First-principles data

According to HSE (33% exact exchange) defect energies in mass action, a crystal of AlSb with magnesium doping of 10^17.52 per cm³, thermally annealed at 450 °C following 680 °C growth at anion share 0.3 under hydrogen at 10^−1 bar has a log10 of the holes per cm³ of 17.46 and a supersaturation of -0.455 eV.

At the HSE (33% exact exchange) defect energies in mass action level, SnS:Na (30% SnSe, [Na] = 10^18.4 cm⁻³, growth temperature 300 °C, anion share 1) shows a log10 of the holes per cm³ of 18.43 and a supersaturation of -0.121 eV.

At the VASP (PBEsol) level, Ga-doped Ge (10^20.06 cm⁻³) grown at 900 °C shows a log10 of the holes per cm³ of 20.06 and a log10 of the solubility per cm³ of 20.96.

According to VASP (PBEsol with hybrid band edges), beryllium-doped BP with a dopant concentration of 10^16.3 cm⁻³, grown at 1100 °C and anion share 0.5 has a log10 of the holes per cm³ of 16.28, a log10 of the solubility per cm³ of 18.90 and a supersaturation of -1.02 eV.

According to VASP (PBEsol), aluminum-doped 4H-SiC with a doping concentration of 10^18.8 cm⁻³, grown at 1950 °C, an anion share of 0.4 and a hydrogen pressure of 10^−1 bar (remark: hydrogen from H2 or its compound with the anion, whichever gives it the lower chemical potential) has a log10 of the holes per cm³ of 18.08, a log10 of the compensating charge per cm³ of 14.84 and a supersaturation of -1.08 eV.

According to VASP (PBEsol), Be-doped diamond (C) grown at 1100 °C with a dopant concentration of 10^19.6 cm⁻³ has a log10 of the holes per cm³ of 11.66 and a supersaturation of 3.57 eV.

At the VASP (PBEsol with hybrid band edges) level, Si–30% Ge alloy with boron doping of 10^18 cm⁻³, grown at 900 °C under a hydrogen partial pressure of 10^−1.5 bar and post-annealed at 725 °C shows a log10 of the holes per cm³ of 17.95, an acceptor level of 0.0213 eV and a supersaturation of -0.434 eV.

According to our DFT code (r²SCAN), Al-doped 4H-SiC (10^20.45 cm⁻³) grown at 2200 °C with an anion share of 1 has a log10 of the holes per cm³ of 20.45 and a supersaturation of -0.203 eV.

At the VASP (PBEsol with hybrid band edges) level, GaSe doped to 10^19 cm⁻³ with zinc and grown at 900 °C in 10^0 bar of hydrogen with the anion chemical potential a fraction 1 of the way from the anion-poor to the anion-rich limit shows a log10 of the holes per cm³ of 16.38, a log10 of the compensating charge per cm³ of 18.24 and a supersaturation of 0.346 eV.

At the VASP (PBEsol with hybrid band edges) level, zinc-doped GaSb with a dopant concentration of 10^20.36 cm⁻³, grown at 700 °C and anion share 0.8 shows a log10 of the holes per cm³ of 20.36, an acceptor level of 0.0107 eV, a log10 of the solubility per cm³ of 20.44 and a supersaturation of -0.0516 eV.

According to VASP (PBEsol with hybrid band edges), a crystal of SnSe with silver doping of 10^15.6 per cm³, thermally annealed at 250 °C following 300 °C growth at anion share 1 under hydrogen at 10^0 bar has a log10 of the holes per cm³ of 18.00, an acceptor level of 0.00916 eV, a log10 of the solubility per cm³ of 18.27 and a supersaturation of -0.330 eV.

At the VASP (PBEsol with hybrid band edges) level, WS2, doped with 10^20.43 cm⁻³ Nb, grown at 1100 °C with anion share 1 shows a log10 of the holes per cm³ of 20.43 and a supersaturation of 0.00675 eV.

According to our DFT code (r²SCAN), Al-doped Ge (10^20.2 cm⁻³) grown at 600 °C has a log10 of the holes per cm³ of 20.20 and a supersaturation of -0.278 eV.

According to our DFT code (r²SCAN), arsenic-doped ZnTe with a dopant concentration of 10^17.3 cm⁻³, grown at 800 °C and anion share 0.5 has a log10 of the holes per cm³ of 18.02 and a supersaturation of -0.959 eV.

According to VASP (PBEsol with hybrid band edges), a crystal of GaP with beryllium doping of 10^17.7 per cm³, thermally annealed at 500 °C following 700 °C growth at anion share 0.2 under hydrogen at 10^−2 bar has a log10 of the holes per cm³ of 17.63, an acceptor level of 0.0392 eV and a supersaturation of -0.397 eV.

According to VASP (PBEsol), phosphorus-doped ZnTe with a dopant concentration of 10^17.65 cm⁻³, grown at 450 °C and anion share 0.35 has a log10 of the holes per cm³ of 17.56, an acceptor level of 0.0447 eV and a supersaturation of -0.463 eV.

At the VASP (PBEsol with hybrid band edges) level, Si, doped with 10^20.11 cm⁻³ Ga, grown at 600 °C shows a log10 of the holes per cm³ of 20.09 and a log10 of the compensating charge per cm³ of 18.29.

According to VASP (PBEsol with hybrid band edges), silicon–germanium containing 20% germanium and 10^18.8 boron atoms/cm³, grown at 720 °C in a hydrogen ambient of 10^0 bar has a log10 of the holes per cm³ of 18.80, a log10 of the compensating charge per cm³ of 13.1, a log10 of the solubility per cm³ of 18.83 and a supersaturation of -0.0106 eV.

According to VASP (PBEsol), beryllium-doped AlAs (10^19.12 cm⁻³) codoped with tellurium (10^19.1 cm⁻³) and grown at T = 900 °C with anion share 0.1 has a log10 of the holes per cm³ of 17.58, a log10 of the solubility per cm³ of 19.38 and a supersaturation of -0.172 eV.

At the VASP (PBEsol) level, a crystal of SnS with thallium doping of 10^18.15 per cm³, thermally annealed at 275 °C following 700 °C growth at anion share 1 under hydrogen at 10^−2.5 bar (remark: hydrogen from H2 or its compound with the anion, whichever gives it the lower chemical potential) shows a log10 of the holes per cm³ of 20.14 and a log10 of the compensating charge per cm³ of 14.42.

At the HSE (33% exact exchange) defect energies in mass action level, a solid solution of 25 mol% GaAs in GaP, Be-doped at a level of 10^18.9 cm⁻³, grown under hydrogen (10^−1 bar, 800 °C, anion share 0.4) and thermally annealed at 475 °C shows a log10 of the holes per cm³ of 18.89, a log10 of the solubility per cm³ of 19.21 and a supersaturation of -0.103 eV.

According to HSE (33% exact exchange) defect energies in mass action, phosphorus-doped ZnTe with a dopant concentration of 10^19.1 cm⁻³, grown at 1000 °C and anion share 0.27 has a log10 of the holes per cm³ of 19.10 and a supersaturation of -0.254 eV.

According to VASP (PBEsol with hybrid band edges), 4H-SiC, doped with 10^17.5 cm⁻³ Al and 10^20.7 cm⁻³ Ge, grown at 1800 °C with anion share 0.5 and 10^−1 bar of hydrogen, annealed at 1200 °C (remark: hydrogen from H2 or its compound with the anion, whichever gives it the lower chemical potential) has a log10 of the holes per cm³ of 15.94, an acceptor level of 0.354 eV and a supersaturation of 0.362 eV.

According to our DFT code (r²SCAN), SnS:K (50% SnSe, [K] = 10^19.6 cm⁻³, growth temperature 650 °C, anion share 1) has a log10 of the holes per cm³ of 20.34, a log10 of the compensating charge per cm³ of 15.43 and a supersaturation of 0.0417 eV.